am-SiO$_{2}$ with a surface OH concentration of 4.1 per nm², C atom (in C3H10N, which has no bond to the surface; bonded to 3 H and N; one of 3 alike) of reacted NMe3 (turned into C3H10N (with H from the slab, with no bond to the surface)), surface concentration Γ = 0.69 nm⁻² | HSE06 ΔSCF on r²SCAN+rVV10 geometries (remark: not checked against measurements; one small patch, and a learned potential made the glass; the surface is metastable, as it has a lower form; other products may be lower) | core-level C 1s binding-energy shift (relative to C bonded to 3 H and N in gaseous NMe3): 0.98 eV
bare (10-10) face of AlN, C atom (in CH3; bonded to 3 H, and to Al of the surface) of reacted SiMe3(NMe2) (split into C4H12NSi (on Al and N) and CH3 (on Al)), surface concentration Γ = 1.08 nm⁻² | HSE06 ΔSCF on r²SCAN+rVV10 geometries (remark: not checked against measurements; other products may be lower) | core-level C 1s binding-energy shift (relative to C bonded to 3 H and Si in gaseous SiMe3(NMe2)): -1.69 eV
p(2×2)-O/Ir(111) (0.25 ML, fcc hollow), C atom (bonded to H, 2 C and Ru; one of 9 alike) of intact adsorbed RuCp2, surface concentration Γ = 0.98 nm⁻² | RPBE ΔSCF on r²SCAN+rVV10 geometries (remark: not checked against measurements; partly dissociated, with a bond stretched by over 18%; the hole is probably overscreened in this small cell) | core-level C 1s binding-energy shift (relative to C bonded to H, 2 C and Ru in gaseous RuCp2, after adding the adsorbate-free surface's work function): 0.66 eV
zinc-blende Si$_{0.5}$Ge$_{0.5}$ in F-43m, cubic, C$_\text{Si}$ defect, an ordered alloy, charge 0, atom: C with 4 Ge at 2.10 Å, part of the defect | HSE06 ΔSCF on r²SCAN geometries (remark: such values missed their lab check; metastable, as the same atoms form a lower defect; one k-point can split like atoms by about 0.3 eV) | core-level C 1s binding-energy shift (relative to interstitial C at charge 0): 2.48 eV
hydroxylated alpha-phase Al$_{2}$O$_{3}$ (0001) with 15.3 × 10¹⁴ bridging OH groups per cm², C atom (in C8H10O2Ru; bonded to 2 H, C and Ru; one of 2 alike) of the adsorbed product of the step Ru(dmbd)(CO)3 → Ru(dmbd)(CO)2* + CO (dmbd = 2,3-dimethylbutadiene), surface concentration Γ = 0.73 nm⁻² | PBEsol ΔSCF on r²SCAN+rVV10 geometries (remark: not checked against measurements; the product may have lower forms) | core-level C 1s binding-energy shift (relative to C bonded to 2 H, C and Ru in gaseous Ru(dmbd)(CO)3): -1.42 eV
adsorbate-free hexagonal La$_{2}$O$_{3}$(0001), C atom (in C3H9Si; bonded to 3 H and Si, and to La of the surface) of the adsorbed product of the step SiMe3(NMe2) → SiMe3* + NMe2*, surface concentration Γ = 0.83 nm⁻² | PBEsol ΔSCF on r²SCAN+rVV10 geometries (remark: not checked against measurements; the product may have lower forms; a little less sure, as it converged slowly) | core-level C 1s binding-energy shift (relative to C bonded to 3 H and Si in gaseous SiMe3(NMe2)): -0.89 eV
adsorbate-free CoSi$_{2}$(111) cut to expose an intact Si-Co-Si sandwich layer, C atom (in C6H16NSi; bonded to H, N and 2 C; one of 2 alike) of reacted SiH3(NiPr2) (split into C6H16NSi (on Co and Si) and H (on Co and Si)), surface concentration Γ = 0.91 nm⁻² | RPBE ΔSCF on r²SCAN+rVV10 geometries (remark: not checked against measurements; other products may be lower) | core-level C 1s binding-energy shift (relative to C bonded to H, N and 2 C in gaseous SiH3(NiPr2), after adding the adsorbate-free surface's work function): -0.84 eV
fluorinated monoclinic HfO2(-111), with 18.3 F per nm², C atom (bonded to 3 H and N; one of 8 alike) of intact adsorbed Hf(NMe2)4, coverage 0.76 per nm² | PBEsol ΔSCF on r²SCAN+rVV10 geometries (remark: not checked against measurements; the surface is metastable, as it has a lower form; a bond of the surface opens) | core-level C 1s binding-energy shift (relative to C bonded to 3 H and N in gaseous Hf(NMe2)4): 1.36 eV
bare NiSi (010) substrate (Pnma axes, b < a, c), C atom (in C3H10AlN; bonded to 3 H and N; one of 3 alike) of reacted AlH3(NMe3) (split into C3H11AlN (on Ni and Si) and H (on Si)), surface concentration Γ = 0.89 nm⁻² | r²SCAN ΔSCF on r²SCAN+rVV10 geometries (remark: not checked against measurements; the thin slab distorts; the surface is metastable, as it has a lower form; other products may be lower; the hole is probably overscreened in this small cell) | core-level C 1s binding-energy shift (relative to C bonded to 3 H and N in gaseous AlH3(NMe3), after adding the adsorbate-free surface's work function): -0.43 eV | final-state (screening) part of the C 1s shift (relative to C bonded to 3 H and N in gaseous AlH3(NMe3), after adding the adsorbate-free surface's work function): -1.64 eV
model 4 of a 4H-SiC slab with SiO$_{2}$-covered polar surfaces, C atom (bonded to 1 H at 1.11 Å and 3 Si at 1.82 to 1.86 Å; bonded to the added H; 1.4 Å into the 4H-SiC from the interface at the Si face (0001) of 4H-SiC) at a regular C-C bond with added H (charge 0; spin moment 1 μB; 1.0 Å into the 4H-SiC from the interface at the Si face (0001) of 4H-SiC) in a stack | HSE06 ΔSCF (remark: atoms' shifts narrowly missed their lab check; one small model of the interface; the mean of any spin-split line; the passivant doesn't stay bonded at the defect; the named bond stays whole, and another breaks) | core-level C 1s binding-energy shift (relative to the mean line inside the 4H-SiC without the defect): -0.38 eV
hydroxyl-covered monoclinic ZrO$_{2}$(-111) with a bridging OH density of 4.5 × 10¹⁴ cm⁻², C atom (bonded to O and 2 C, and to O of the surface) of intact adsorbed hexafluoroacetylacetone (enol), surface concentration Γ = 0.75 nm⁻² | r²SCAN ΔSCF on r²SCAN+rVV10 geometries (remark: not checked against measurements; at best metastable, as a reacted form is lower; a bond of the surface opens) | core-level C 1s binding-energy shift (relative to C bonded to O and 2 C in gaseous Hhfac, 1.31, 1.36 and 1.52 Å from its heavy neighbours): -0.86 eV | initial-state part of the C 1s shift (relative to C bonded to O and 2 C in gaseous Hhfac, 1.31, 1.36 and 1.52 Å from its heavy neighbours): 0.15 eV | final-state (screening) part of the C 1s shift (relative to C bonded to O and 2 C in gaseous Hhfac, 1.31, 1.36 and 1.52 Å from its heavy neighbours): -1.01 eV
bare TiN(100), C atom (in C3H9Si; bonded to 3 H and Si; one of 2 alike) of reacted SiMe3Cl (split into C3H9Si (on N and Ti) and Cl (on Ti)), coverage 0.86 per nm² | RPBE ΔSCF on r²SCAN+rVV10 geometries (remark: not checked against measurements; other products may be lower) | core-level C 1s binding-energy shift (relative to C bonded to 3 H and Si in gaseous SiMe3Cl, after adding the adsorbate-free surface's work function): -2.35 eV
bare (110) face of RuAl, C atom (bonded to 3 H and In) of intact adsorbed InMe3, surface concentration Γ = 1.00 nm⁻² | RPBE ΔSCF on r²SCAN+rVV10 geometries (remark: not checked against measurements; at best metastable, as a reacted form is lower) | core-level C 1s binding-energy shift (relative to C bonded to 3 H and In in gaseous InMe3, after adding the adsorbate-free surface's work function): -1.56 eV
clean Mo(110) surface, C atom (bonded to 3 H and N; one of 8 alike) of intact adsorbed Hf(NMe2)4, surface concentration Γ = 0.89 nm⁻² | PBEsol ΔSCF on r²SCAN+rVV10 geometries (remark: not checked against measurements; the hole is probably overscreened in this small cell; a charge-transfer final state, so the main line may lie higher) | core-level C 1s binding-energy shift (relative to C bonded to 3 H and N in gaseous Hf(NMe2)4, after adding the adsorbate-free surface's work function): 0.22 eV
4H-carborundum, V$_\text{Si}$-B$_\text{C}$ pair, 4H polytype, charge -3, on the Si site with 4 C at 1.88 to 1.89 Å and the C site with 4 Si at 1.88 to 1.90 Å, atom: C with 3 Si at 1.78 to 1.80 Å, 2.0 Å from the defect | PBEsol ΔSCF on r²SCAN geometries (remark: such values missed their lab check) | core-level C 1s binding-energy shift (relative to the same site in the perfect crystal): -2.73 eV | core-level C 1s binding-energy shift (relative to the mean over C's sites in the perfect crystal): -2.75 eV
H-terminated Si(100)-(2×1) (one H per dimer atom), C atom (in C3H7Cl2Si; bonded to 2 H, C and Si) of the adsorbed product of the step Si-H* + Si(nPr)Cl3 → Si-Si(nPr)Cl2* + HCl, surface concentration Γ = 0.85 nm⁻² | HSE06 ΔSCF on r²SCAN+rVV10 geometries (remark: not checked against measurements; the product may have lower forms) | core-level C 1s binding-energy shift (relative to C bonded to 2 H, C and Si in gaseous Si(nPr)Cl3): -1.64 eV